DFT results

Mg4AuSn (R-3m), neutral Au interstitial, 24-atom cell, from the pure elements by DFT (LDA) (remark: doubtful: it includes the strain energy of another functional's geometry) => formation energy -0.91 eV
Cu7BiO12 (Im-3), neutral C interstitial, 40-atom cell, from the pure elements by DFT (r2SCAN) => formation energy -0.75 eV
La2Pd5Zn2 (P4/mmm), neutral Zn vacancy, 36-atom cell, from the pure elements by SevenNet-l3i5 (machine-learned potential) => formation energy 1.06 eV
Y3PdZn3Ge2 (P31m), neutral Y vacancy, 54-atom cell, from the pure elements by r2SCAN+rVV10 => formation energy 3.88 eV
Ca2Rh3Al (R-3m), neutral Al-on-Ca antisite, 24-atom cell, from the pure elements by rev-vdW-DF2 (remark: doubtful: it includes the strain energy of another functional's geometry) => formation energy 0.39 eV
KICl2 (C2/c), neutral K interstitial, 32-atom cell, from the pure elements by MACE-MPA-0+D3(BJ) (machine-learned potential) => formation energy -2.95 eV
TaCa5N4F2 (Amm2, orthorhombic), neutral Ca vacancy defect (Vac(Ca)) (5-fold site), 36-atom cell, μi = μi(pure element) by DFT (r2SCAN) (remark: doubtful: a missing or small moment may come from starting with too little spin, or none) => formation energy -0.70 eV
ZnCd5S2Se4 (P31m, trigonal), neutral Se vacancy defect (Vac(Se)) (site 1 of 2), 36-atom cell, μi = μi(pure element) by hybrid DFT (HSE06) (remark: doubtful: it includes the strain energy of another functional's geometry) => formation energy 3.14 eV
PdYBC (P4/nmm, tetragonal), neutral Pd-on-Y antisite defect (Pd(Y)), 32-atom cell, μi = μi(pure element) by hybrid DFT (HSE06) (remark: doubtful: it includes the strain energy of another functional's geometry) => formation energy 4.95 eV
Na2HOBr (P2_1/m, monoclinic), neutral H vacancy defect (Vac(H)), 30-atom cell, μi = μi(pure element) by DFT (PBEsol) => formation energy 3.20 eV
CoPt2Al4 (R-3m), neutral Al-on-Pt antisite, 28-atom cell, from the pure elements by hybrid DFT (HSE06) (remark: doubtful: it includes the strain energy of another functional's geometry) => formation energy 4.08 eV
Co3Ti7 (P6_3mc, hexagonal), neutral Ti vacancy defect (Vac(Ti)) (site 1 of 3), supercell of 40 atoms, under titanium-rich conditions by MACE-MPA-0 (machine-learned potential) => formation energy 1.89 eV
Pd7Ca (Fm-3m, cubic), neutral Pd vacancy defect (Vac(Pd)) (next to 12 Pd), supercell of 32 atoms, under palladium-rich conditions by DFT (r2SCAN) => formation energy 2.00 eV
LaY2ScP4 (P2/m), neutral Sc interstitial, 32-atom cell, from the pure elements by BEEF-vdW (remark: doubtful: it includes the strain energy of another functional's geometry) => formation energy 1.73 eV
Hf3S5Te (P31m, trigonal), neutral S vacancy defect (Vac(S)) (site 1 of 2), 27-atom cell, μi = μi(pure element) by BEEF-vdW (remark: doubtful: it includes the strain energy of another functional's geometry) => formation energy 3.87 eV
Ti5C3P2 (R-3m, rhombohedral), neutral Ti vacancy defect (Vac(Ti)) (site 1 of 3), 40-atom cell, μi = μi(pure element) by DFT (r2SCAN) => formation energy 7.68 eV